Computed values

Task: estimate the r2SCAN+rVV10 result for a substitutional chromium impurity at the manganese site (Cr_{Mn}) in PtMnSe4 [C2/m, #12] (1 in every 6 substituted) (remark: not the ground state; doubtful).
Answer: cell length a 12.67 angstrom

Q: What does r2SCAN meta-GGA give for ordered Hf0.125Ti1.875ZnN [P3m1, #156]?
A: The cell length a is 6.038 angstrom and the c-axis length is 13.34 angstrom.

Task: estimate the GGA-PBEsol result for HfTiCrN3 [Cm, #8].
Answer: cell length a 10.04 angstrom, lattice constant b 3.048 angstrom and c-axis length 8.548 angstrom

Q: What does r2SCAN+rVV10 give for a substitutional cadmium impurity at the hafnium site (Cd_{Hf}) (10-fold site) in Hf3Te2 [I4/mmm, #139] (1 in every 15 substituted)?
A: The cell length a is 3.679 angstrom, the c-axis length is 18.24 angstrom, the mean dopant–neighbour distance over the 10 closest atoms is 3.082 angstrom and the per-atom volume change ΔV/V0 is -0.484 %.